{"compound": "GaP", "space_group": "F-43m, No. 216", "system": "Ga primary knock-on atom (PKA), PKA bonded to 4 P, 144-atom supercell, T = 0 K, recoil about 3° off [100] and 53° from the direction to a bonded neighbor, impact parameter 1.8 Å with the P atom 4.2 Å ahead", "method": "r2SCAN molecular dynamics", "remark": "not checked against measurements; from the kinematics of one head-on collision with a free atom", "kinematic threshold energy Eth of incident Xe ions for any lasting lattice damage [eV]": 19.9, "minimum incident electron energy to transfer the threshold displacement energy (any surviving defect) [keV]": 409}